Ni2In-type FeNiGe by PW91 (remark: not the ground state) -> near-Fermi-level density of states (DOS, window half-width ≈ 0.2 eV) 1.041 states/eV per atom, near-EF spin polarization -52.86 %, largest single-site spin moment (m_max) 2.103 μ_B
monoclinic ordered Sc0.5In0.5N (P2/m, monoclinic) by PBE -> directionally averaged hole effective mass (harmonic mean) 0.507 m_0
Ag2Ga (P-62m), at 3 GPa by PBE+D3(BJ) -> calculated E_gap 0.00 eV
CoPd5Br2, nanosheet by HSE06 -> largest single-site spin moment (m_max) 2.586 μ_B
Mo3InSe3 (P63/m), +3% uniaxial strain along [11-20], other dimensions held by PBE -> strain-induced change in total energy 1.540 meV/atom, uniaxial stress (tension positive) 0.826 GPa
CuSnP2 (I-42d) by PBE (remark: without LO-TO splitting) -> top zone-centre optical mode 317 cm^-1
As2S2Te (I41md) by r2SCAN (remark: doubtful: it includes the strain energy of another functional's geometry) -> E_form 0.18 eV atom⁻¹
tetragonal SrCaCu2O4 (P4/mmm, tetragonal) by PET-OMat-S (machine-learned potential) -> volume 12.8 A^3/atom